Simulation summary

DFT-PBEsol predicts that monoclinic MoS6Se2Sn3 in C2/m, monoclinic (under 1 GPa) has an average volume per atom of 22.8 Å³ per atom. DFT-PBEsol predicts that trigonal F6MnSr in P312, trigonal (remark: without LO-TO splitting) has a highest phonon wavenumber at q = 0 (without LO–TO splitting) of 610 cm^-1. MACE-MPA-0 (machine-learned potential) predicts that MoPd4 in R-3m has an average volume per atom of 15.4 Å³ per atom. DFT (LDA) gives hexagonal CoNi3 in P-6m2, hexagonal an average volume per atom of 10.0 Å³ per atom.